{"compound": "SrPt3P", "space_group": "C2/m", "system": "K substituting for Sr, 1 in 6", "method": "r2SCAN", "remark": "doubtful: the cells may differ in a second way, such as a distortion that only some of them made, so their differences needn't come from the stated change", "mean distance from the doped site to its 16 nearest neighbours [Å]": 3.321, "change in volume per atom [%]": 0.262}